First-principles data

With r2SCAN+rVV10, we obtain for the reaction Si-N + HF → Si-F + H-N of one molecule with one Si-N bond in silicon-rich amorphous SiN:H network in which H makes up 13% of the atoms (Si52N56H16 cell) (product side, one reacting bond of 1.85 Å picked for a low-energy TS, attacked Si centre bearing 4 N, departing N bearing 3 Si at 110° and 131° to the reacting bond) (remark: the glass is a bond-switching model; the molecule splits at another bond first) a distance from the attacked Si to the leaving N of 2.89 Å, a distance from the attacked Si to the molecule's F of 1.63 Å, a distance from the molecule's F to the transferred H of 1.71 Å and a distance from the leaving N to the transferred H of 1.01 Å. Calculations on the reaction Si-N + H2O → Si-OH + H-N of one molecule with one Si-N bond in Si2N2O with an amorphous structure (pre-reaction complex at one 1.88 Å bond chosen for its low TS energy, attacked Si coordinated by 4 N, leaving N by 3 Si at 89° and 156° to that bond) with r2SCAN+rVV10 (remark: a learned potential made the glass) yield a distance from the attacked Si to the leaving N of 1.93 Å, a distance from the attacked Si to the molecule's O of 1.78 Å, a distance from the molecule's O to the transferred H of 0.98 Å and a distance from the leaving N to the transferred H of 2.47 Å. With r2SCAN+rVV10, we obtain for the reaction Si-N + HF → Si-F + H-N of one molecule with one Si-N bond in Hf2Si2O5N2 with an amorphous structure (at one 1.78 Å bond picked for a low transition state and for a low product, with the attacked Si bonded to 3 O and 1 N, and the leaving N to 3 Si at angles of 116° and 120° to the bond, in the product) (remark: a learned potential made the glass; the molecule splits at another bond first) a distance from the attacked Si to the leaving N of 3.35 Å, a distance from the attacked Si to the molecule's F of 1.59 Å, a distance from the molecule's F to the transferred H of 2.20 Å and a distance from the leaving N to the transferred H of 1.02 Å. With r2SCAN+rVV10, we obtain for the reaction Si-N + H2 → Si-H + H-N of one molecule with one Si-N bond in Si3N4 with an amorphous structure (single representative site, originally r(Si–N) = 1.74 Å, 4 N on the target Si, 3 Si on the leaving N, angles to the bond 93°/145°, molecule alongside prior to reaction) (remark: a learned potential made the glass) a distance from the attacked Si to the leaving N of 1.75 Å, a distance from the attacked Si to the molecule's attacking H of 2.49 Å, a distance from the molecule's attacking H to the transferred H of 0.75 Å and a distance from the leaving N to the transferred H of 2.74 Å.